[r²SCAN molecular dynamics] amorphous HfO2 with 6.7 OH per nm², one impact of a neutral 25 eV Ar atom, incident along the normal, on a line that passes 1.81 Å from H 0.8 Å below the top and 1.95 Å from O 1.2 Å below the top, slab at 0 K (remark: not checked against measurements; one trajectory, not a mean; a learned potential made the glass): polar emission angle of reflected argon, measured from the target normal = 31 °, angle between the incoming and outgoing velocity vectors of the reflected argon = 149 °